DFT results

| formula | symmetry | method | remark | result |
|---|---|---|---|---|
| hafnium(IV) sulfide | P6_3/mmc | r²SCAN with spin–orbit coupling | The undoped crystal's own electrons and holes change the coefficient by 10 μV/K or more up to 10¹⁸ per cm³ at 900 K, and the second set's often at heavier doping and lower temperature too. Those values hang on the gap, and on giving electrons and holes the same relaxation time. r2SCAN usually makes a gap too narrow. HSE06 gives these bands a gap of 1.82 eV | 900 K intrinsic carrier concentration 6.6e+16 cm^-3 |
| C2LaRh | P4_1 | HSE06 with spin–orbit coupling | - | 300 K intrinsic carrier concentration 1.4e+18 cm^-3; 600 K intrinsic carrier concentration 2.5e+19 cm^-3; 900 K intrinsic carrier concentration 8.2e+19 cm^-3 |
| diindium sulfide | P31m | HSE06 with spin–orbit coupling | - | 300 K intrinsic carrier concentration 1.2e+20 cm^-3; 600 K intrinsic carrier concentration 1.7e+20 cm^-3; 900 K intrinsic carrier concentration 2.4e+20 cm^-3 |
| Hf2Se6Zr | C2/m | r²SCAN with spin–orbit coupling | The undoped crystal's own electrons and holes change the coefficient by 10 μV/K or more up to 10¹⁸ per cm³ at 600 K and up to 10¹⁹ at 900 K, and the second set's often at heavier doping and lower temperature too. Those values hang on the gap, and on giving electrons and holes the same relaxation time. r2SCAN usually makes a gap too narrow. HSE06 gives these bands a gap of 0.77 eV | 300 K intrinsic carrier concentration 2.1e+15 cm^-3; 600 K intrinsic carrier concentration 6.8e+17 cm^-3; 900 K intrinsic carrier concentration 6.7e+18 cm^-3 |